First-principles data

crystal & space group & system & method & remark & result \\
\hline
Mo$_2$Te$_3$Se & P3m1, #156 & p-type carriers & r2SCAN + spin-orbit coupling & The undoped crystal's own electrons and holes change the coefficient by 10 μV/K or more up to 10¹⁸ per cm³ at 600 K and up to 10¹⁹ at 900 K, and the second set's often at heavier doping and lower temperature too. Those values, of which some even have their sign reversed, hang on the gap, and on giving electrons and holes the same relaxation time. r2SCAN usually makes a gap too narrow. HSE06 gives these bands a gap of 0.94 eV & largest ratio of power factor to scattering time at room temperature 6.7 ×10¹⁰ W/(m K² s); largest ratio of power factor to scattering time at 600 K 15 ×10¹⁰ W/(m K² s); largest ratio of power factor to scattering time at 900 K 25 ×10¹⁰ W/(m K² s) \\
3R-NbSe2 & R3m & - & r2SCAN+rVV10 & - & mean Nb on-site force constant 243 N/m; mean Se on-site force constant 144 N/m \\